DFT results

[r²SCAN+rVV10] α-cristobalite SiO2(101) with a single-silanol surface concentration of 4.9 × 10¹⁴ cm⁻², reaction O-Al(OMe)2* + H2O → O-Al(OH)(OMe)* + MeOH (co-reactant's ligand exchange; following O-H* + Al(OMe)3 → O-Al(OMe)2* + MeOH; the grafted Al is bonded to one O and one OH of the surface), 1.63 nm² surface cell: Al-O distance at the transition state (a bond that the reaction forms) = 1.79 Å, H-O distance at the transition state (a bond that the reaction forms, shorter of two) = 1.14 Å, H-O distance at the transition state (a bond that the reaction forms, longer of two) = 1.24 Å, O-H distance at the transition state (a bond that the reaction breaks, shorter of two) = 1.17 Å, O-H distance at the transition state (a bond that the reaction breaks, longer of two) = 1.30 Å, Al-O distance at the transition state (a bond that the reaction breaks) = 1.84 Å